First-principles data

Formula	Case	Method	Remark	Result
reaction Ir(hfac)(CO)2* → Ir(CF3C(O)CC(CF3)O)(CO)2* + H* on Ir(100)	hfac: hexafluoroacetylacetonate	harmonic transition-state theory on optB88-vdW//rev-vdW-DF2	the same calculation in rev-vdW-DF2 missed its lab check on barriers; it probably has a faster way to split	log10 of the forward rate constant in s⁻¹ at 200 °C 6.4; log10 of the forward rate constant in s⁻¹ at 300 °C 7.5; log10 of the forward rate constant in s⁻¹ at 400 °C 8.3; 300 °C reverse rate constant per site at unit coverages, log10(k/s⁻¹) 3.7; log10 of the reaction probability per gas-surface collision at 300 °C 0.0
the reaction (CH3)2NNH2* → CH3N(CH2)NH2* + H* on Ru(0001) precovered with 2.0 CH2CHCHCH2 per nm²	1.02 nm² cell	harmonic transition-state theory on optB88-vdW//rev-vdW-DF2	the same calculation in rev-vdW-DF2 missed its lab check on clean surfaces' barriers; may be too fast, as any rise to the separated fragments isn't counted	log10 of the forward rate constant in s⁻¹ at 200 °C 6.6; log10 of the forward rate constant in s⁻¹ at 300 °C 7.6; log10 of the forward rate constant in s⁻¹ at 400 °C 8.4